Task: estimate the r²SCAN+rVV10 result for Ba3InP in C2/m.
Answer: net magnetization 0.1 μB per atom

Q: What does DFT (r2SCAN) give for MgPd2Sb in P63/mmc?
A: The plasma frequency ωp is 4.82 eV, the rms electron group velocity at EF is 7.80 ×10⁵ m/s, the ρ0 × λ is 16.7 ×10⁻¹⁶ Ω m², the lowest Drude plasma frequency is 4.29 eV, the plasma frequency along the direction where it is highest is 5.75 eV and the best-axis ρλ is 12.1 ×10⁻¹⁶ Ω m².

Task: estimate the DFT (r2SCAN) result for Li6CdIn in Amm2.
Answer: distance between nearest lithium atoms 2.71 angstrom, nearest-neighbour Li–Cd distance 2.82 angstrom and nearest-neighbour Li–In distance 2.84 angstrom

Q: What does r²SCAN+rVV10 give for La2Y2CBi2 in I4/mmm?
A: The reflectivity (450 nm) is 38 %, the reflectivity (550 nm) is 36 %, the reflectivity (633 nm) is 32 % and the reflectivity (650 nm) is 31 %.